Calculated properties

formula & case & method & remark & WF of the uncoated surface [eV] \\
\hline
pristine (111) facet of Cu & ordered monolayer of the carboxylic acid C13H23F3O2 (R-COOH → RCOO* + ½ H2, R = 12,12,12-trifluorododecyl), 4.55 molecules per nm², 1 per cell & optB88-vdW on rev-vdW-DF2 geometries & not checked against measurements; noisy by about 0.05 eV & 5.09 \\
pristine (110) facet of Mo & ordered monolayer of the thiol C4H10S (R-SH → RS* + ½ H2, R = butyl), 4.77 molecules per nm², 1 per cell & optB88-vdW on rev-vdW-DF2 geometries & not checked against measurements; noisy by about 0.05 eV & 4.85 \\